| Crystal | Case | Functional | Remark | Distance from F to its nearest bonded Hf neighbour [angstrom] | Longest F-Hf bond distance [angstrom] | Surface–adsorbate F–Hf bond length [angstrom] |
|---|---|---|---|---|---|---|
| fluorinated m-HfO2(001) with 7.6 bridging F/nm² | surface F atom (bonded to 2 Hf, and to Hf of the adsorbate; 0.1 Å above the adsorbate-free surface's top heavy atom) beside intact adsorbed Hf(NMe2)4, coverage = 0.95/nm2 | r2SCAN+rVV10 | one of several forms of this termination; the surface is metastable, as it has a lower form | 2.14 | 2.19 | 2.40 |